Computed values

[r²SCAN ΔSCF on r²SCAN+rVV10 geometries] Ge(100)-p(2×2) (clean, buckled dimers), surface Ge atom (bonded to 3 Ge, and to N of the adsorbate; 0.4 Å below the adsorbate-free surface's top heavy atom) beside the adsorbed product of the step SiH(NMe2)3 → SiH(NMe2)2* + NMe2*, at a coverage of 0.78/nm² (remark: its lab check passed, but had no case like this; a 3p hole stands in for the 3d one; the product may have lower forms): core-level Ge 3d5/2 binding energy (from the vacuum level of the adsorbate-free surface, calibrated to one measured line) = 33.78 eV, core-level Ge 3d5/2 binding-energy shift (relative to the substrate's own line) = -0.02 eV, initial-state part of the Ge 3d5/2 shift (relative to the substrate's own line) = -0.21 eV, final-state (screening) part of the Ge 3d5/2 shift (relative to the substrate's own line) = 0.19 eV